Calculated properties

[r²SCAN] Hf6AlSn2 (space group P-62m, #189): spectral width of the indefinite-permittivity range = 0.00 eV, mean ε2 over 800–2500 nm (interband only, no Drude term) = 26
[r²SCAN] Sc2NiIr (space group P4/mmm, #123): spectral width of the indefinite-permittivity range = 0.00 eV, mean ε2 over 800–2500 nm (interband only, no Drude term) = 27
[r²SCAN] ScPd2Al (space group P6_3/mmc, #194): spectral width of the indefinite-permittivity range = 0.00 eV, mean ε2 over 800–2500 nm (interband only, no Drude term) = 28
[r²SCAN] La8RuRh2 (space group C2/m): spectral width of the indefinite-permittivity range = 0.00 eV, mean ε2 over 800–2500 nm (interband only, no Drude term) = 43
[r²SCAN+rVV10] La3BiTe2 (space group P-3m1, #164): spectral width of the indefinite-permittivity range = 0.00 eV, mean ε2 over 800–2500 nm (interband only, no Drude term) = 3.4
[r²SCAN] SrPt5 (space group P6/mmm): spectral width of the indefinite-permittivity range = 0.00 eV, mean ε2 over 800–2500 nm (interband only, no Drude term) = 51
[r²SCAN] MgTiNb (space group P4/nmm): spectral width of the indefinite-permittivity range = 0.00 eV, mean ε2 over 800–2500 nm (interband only, no Drude term) = 53
[r²SCAN] BaAu2GaSn (space group I-4m2, #119): spectral width of the indefinite-permittivity range = 0.00 eV, mean ε2 over 800–2500 nm (interband only, no Drude term) = 29
[r²SCAN] La2CoAuC (space group P4/mmm, #123): spectral width of the indefinite-permittivity range = 0.00 eV, mean ε2 over 800–2500 nm (interband only, no Drude term) = 29
[r²SCAN] SrCu4Zn8 (space group I4/mmm, #139): spectral width of the indefinite-permittivity range = 0.00 eV, mean ε2 over 800–2500 nm (interband only, no Drude term) = 57
[r²SCAN] Sr2Cu3AgSn4 (space group P-4m2): spectral width of the indefinite-permittivity range = 0.00 eV, mean ε2 over 800–2500 nm (interband only, no Drude term) = 26
[r²SCAN] MgNiAl4 (space group Pmma, #51): spectral width of the indefinite-permittivity range = 0.00 eV, mean ε2 over 800–2500 nm (interband only, no Drude term) = 44
[r²SCAN] Hf2RuAu (space group P4/mmm, #123): spectral width of the indefinite-permittivity range = 0.00 eV, mean ε2 over 800–2500 nm (interband only, no Drude term) = 29
[r²SCAN] Ba2Ni3As4 (space group Fmmm): spectral width of the indefinite-permittivity range = 0.41 eV, mean ε2 over 800–2500 nm (interband only, no Drude term) = 3.8
[r²SCAN] HfGa2Ge (space group I4/mmm, #139): spectral width of the indefinite-permittivity range = 0.00 eV, mean ε2 over 800–2500 nm (interband only, no Drude term) = 35
[r²SCAN] Ba2Ag5Ga5 (space group Amm2, #38): spectral width of the indefinite-permittivity range = 0.00 eV, mean ε2 over 800–2500 nm (interband only, no Drude term) = 41
[r²SCAN+rVV10] Ni3PdTe8 (space group C2/m): spectral width of the indefinite-permittivity range = 0.00 eV, mean ε2 over 800–2500 nm (interband only, no Drude term) = 30
[r²SCAN] YbPd2Ge2 (space group I4/mmm, #139): spectral width of the indefinite-permittivity range = 0.00 eV, mean ε2 over 800–2500 nm (interband only, no Drude term) = 37
[r²SCAN] MgGa (space group P4/mmm, #123): spectral width of the indefinite-permittivity range = 0.15 eV, mean ε2 over 800–2500 nm (interband only, no Drude term) = 19
[r²SCAN] YPt2Al (space group P6_3/mmc, #194): spectral width of the indefinite-permittivity range = 0.00 eV, mean ε2 over 800–2500 nm (interband only, no Drude term) = 39
[r²SCAN] Ba5Mg4In (space group P4/mmm, #123): spectral width of the indefinite-permittivity range = 0.00 eV, mean ε2 over 800–2500 nm (interband only, no Drude term) = 25
[r²SCAN+rVV10] Ge4P3 (space group R-3m, #166): spectral width of the indefinite-permittivity range = 0.00 eV, mean ε2 over 800–2500 nm (interband only, no Drude term) = 45
[r²SCAN] InSn (space group P4/mmm, #123): spectral width of the indefinite-permittivity range = 0.00 eV, mean ε2 over 800–2500 nm (interband only, no Drude term) = 55
[r²SCAN] Ca2Rh4SnSb3 (space group P-4m2): spectral width of the indefinite-permittivity range = 0.00 eV, mean ε2 over 800–2500 nm (interband only, no Drude term) = 37